ZnGa2Se4 (Fd-3m) by HSE06 -> conduction-band effective mass 0.08 m_0
bcc argon by HSE06+D3 -> conduction-band effective mass 0.61 m_0; vs measured: Ar (solid, Fm-3m): electron mass = 0.45 m_e (from Wannier series of methyl iodide impurity, impurity absorption spectra)
Si₂HCl₅ (P2₁/c), +2.4% uniaxial strain along [001] by LDA -> conduction-band effective mass 2.34 m_0
CsClF (I4/mmm) by GGA-PBEsol -> conduction-band effective mass 2.07 m_0
Ga₄AlBAs₆ (P3m1) by r²SCAN (remark: doubtful: the gap is so narrow that the bands may be inverted) -> conduction-band effective mass 0.09 m_0
Cd₂SeTe (P-4m2) by GGA-PBEsol -> conduction-band effective mass 0.04 m_0
InGa₇Se₇S (P3m1), at 1.5 GPa by PBEsol+D3 -> conduction-band effective mass 0.11 m_0
stannite-type Cu₂CdSiTe₄ by mBJ (remark: doubtful) -> conduction-band effective mass 0.27 m_0
Rn (Fm-3m) by HSE06+D3 -> conduction-band effective mass 0.37 m_0
Mg₃Hg₂Se₅ (I-4m2) by GGA-PBEsol -> conduction-band effective mass 0.09 m_0
SbAlO₃ (Cm), on the lattice of SbGaO3 by r2SCAN+rVV10 -> conduction-band effective mass 0.45 m_0
C10H4N2S2 (P-1) by r2SCAN+D3(BJ) (remark: doubtful) -> conduction-band effective mass 2.08 m_0
LaLu2TaO7 (Cmcm) by r²SCAN (remark: doubtful) -> conduction-band effective mass 1.14 m_0
C₁₄H₈S₂ (P2₁/c), at 2 GPa by rVV10 -> conduction-band effective mass 1.71 m_0
C₂₀H₁₃Br₂As (P-1) by r2SCAN+D3(BJ) -> conduction-band effective mass 2.80 m_0
B₂PN (I-42d) by GFN1-xTB (tight binding) -> conduction-band effective mass 0.69 m_0
Mg₂Sc₂S₃Te₂ (P-3m1) by r2SCAN+D3(BJ) -> conduction-band effective mass 2.13 m_0
CsCdIrCl6 (P312) by HSEsol (remark: doubtful) -> conduction-band effective mass 3.13 m_0
K₂LiAgPbO₄ (Cm), on the lattice of K2NaLiPbO4 by GGA-PBEsol (remark: doubtful: the gap is so narrow that the bands may be inverted) -> conduction-band effective mass 0.35 m_0
Bi2Ge2O7 (Fd-3m), -1.2% uniaxial strain along [001] by GGA-PBEsol -> conduction-band effective mass 0.57 m_0
CsBaTeF (P4/nmm) by GGA-PBEsol -> conduction-band effective mass 0.94 m_0
Mg₂ZnBN₃ (P6₃/mmc) by GGA-PBEsol -> conduction-band effective mass 0.22 m_0
carbon disulfide (P4₂/mnm), at 6 GPa by r2SCAN+rVV10 -> conduction-band effective mass 0.67 m_0
HgZn6Se7 (R3m) by r2SCAN+rVV10 -> conduction-band effective mass 0.10 m_0